First-principles data

RaB2PbO6 (R-3, no. 148), neutral native oxygen interstitial, 40-atom cell by HSE → maximum displacement of a host atom from its unrelaxed position 0.291 Å
hexagonal titanium diboride, indium at the titanium position, 1 in 8 by r²SCAN → a 3.034 Å, lattice parameter c 3.325 Å, mean dopant–neighbour distance over the 12 closest atoms 2.475 Å, change in average atomic volume 3.808 %
WMoCrC3(11-20) slab (P3m1, no. 156), 5.7 Å film by HSEsol → density of states within about 0.2 eV of the Fermi energy 0.380 states/eV per atom
Fe3Pt2Ni5 (P4/mmm, no. 123), aluminum at the nickel position (site 2 of 3), 10% Al by GGA-PBEsol → a 2.595 Å, lattice parameter c 17.64 Å, mean dopant–neighbour distance over the 12 closest atoms 2.596 Å, change in average atomic volume 1.129 %
Pb2SnSe2Te (P-3m1, no. 164), neutral vacant selenium site, 24-atom cell, from the pure elements by MS2 (remark: doubtful: it includes the strain energy of another functional's geometry) → defect formation energy 2.27 eV
NbCrSi(10-10) slab (P-62m, no. 189), 11.4 Å film by r²SCAN → net magnetization 0.33 μB/atom
Ba8Pt2Pd3 (C2/m, no. 12) by GGA-PBEsol → density of states within about 0.4 eV of the Fermi energy 0.519 states/eV per atom
VPdNi4 (F-43m, no. 216) by optB86b-vdW → density of states within about 0.4 eV of the Fermi energy 1.024 states/eV per atom
Cu2NiO3(1 0 0) slab (Pmmn, no. 59), 3.9 Å film by r²SCAN (remark: not the ground state) → maximum spin magnetic moment on a single atom 1.667 Bohr magnetons
Be2PN3 (Cmc21, no. 36), arsenic at the nitrogen position (next to 3 Be and 1 P), 1 in 18 by r2SCAN+D3(BJ)-ATM (remark: doubtful: the cell isn't fully relaxed) → substitution energy 6.80 eV
VCuAl(0 0 1) slab (P4/nmm, no. 129), 8.4 Å film by r²SCAN → E_vac − E_F 4.48 eV
Sc5AlN6 (P-3m1, no. 164), hafnium at the scandium position (site 3 of 3), 1 in 20 by HSE → calculated largest E_g near the Fermi energy 0.855 eV, calculated energy separation between the highest filled and lowest empty states 0.000 eV